- bcc lithium metal, neutral vacancy, 54-atom cell, from the pure elements: DFT (r2SCAN) (remark: doubtful: it includes the strain energy of another functional's geometry) ΔEf 0.55 eV [experiment: Li (Im-3m): vacancy formation energy = 0.48 eV (high end of differing experimental values)]